Mg5ScLa6 [No. 65] by r²SCAN => dip position in the reflection spectrum 520 nm, reflectance at the local minimum of the reflection spectrum 54 %
Rb3EuB2O6 [No. 58], recoil-free γ-ray resonance absorption by europium-151 by r²SCAN => chemical isomer shift of europium with respect to EuF3 0.3 mm/s
Fe2La2O7 [No. 227] by r²SCAN => site-averaged Fe spin moment (incl. induced contributions) 3.98 μ_B
CsAs2Se3 [No. 62] by r2SCAN + spin-orbit coupling => valence-band spin-splitting energy 0.00 meV, spin-splitting parameter α of the valence band 0.00 eV Å, spin-splitting energy ΔE (CB) 0.00 meV, conduction-band spin-splitting coefficient α 0.00 eV Å
BiPdSb [No. 11], recoil-free γ-ray resonance absorption by antimony-121 by r2SCAN+rVV10 => chemical isomer shift of antimony with respect to InSb -2.08 mm/s, e²qQ for Sb -2.96 mm/s, zz component of the Sb electric-field-gradient tensor in its principal axis system 6.75 ×10²¹ V/m², ηQ(Sb) 0.36
Mg3TaPt12 [P4/mmm] by r²SCAN => Mg–Pt nearest-neighbor distance 2.75 angstrom, Pt–Pt nearest-neighbor distance 2.76 angstrom, Ta–Pt nearest-neighbor distance 2.76 angstrom
Np2Tl3RbSe6 [No. 12] by r2SCAN+rVV10 => zz component of the Rb electric-field-gradient tensor in its principal axis system 5.59 ×10²¹ V/m², ηQ(Rb) 0.91, Rb quadrupolar coupling constant CQ (absolute value) 18.1 MHz, Rb NQR frequency ν_NQR (highest line) 10.2 MHz
Mg2TlCs3Br8 [No. 164] by r2SCAN+rVV10 shifted to the HSE06 gap => zero-frequency electronic refractive index 1.73, high-frequency dielectric constant ε∞ 3.00, optical constant n at 589 nm 1.77, long-wavelength refractive-index anisotropy 0.049, birefringence at 589 nm 0.053, Abbe number 28
ThLa2CaN4 [No. 139] by r²SCAN => average electron effective mass 0.37 m0
CrYBa2O6 [No. 225] by r2SCAN+U => computed minimum direct band gap 0.67 eV
CuNpCsPo3 [No. 63] by r2SCAN+rVV10 => average partial charge on cesium by Bader partitioning 0.75 e, average partial charge on neptunium by Bader partitioning 1.56 e, average partial charge on copper by Bader partitioning 0.10 e, average partial charge on polonium by Bader partitioning -0.80 e
CdTl2GeS4 [No. 121] by r2SCAN+rVV10 => 11 component of the elastic stiffness tensor in Voigt notation 56.3 GPa, 12 component of the elastic stiffness tensor in Voigt notation 20.6 GPa, 13 component of the elastic stiffness tensor in Voigt notation 20.0 GPa, 33 component of the elastic stiffness tensor in Voigt notation 101 GPa, 44 component of the elastic stiffness tensor in Voigt notation 10.0 GPa, 66 component of the elastic stiffness tensor in Voigt notation 9.1 GPa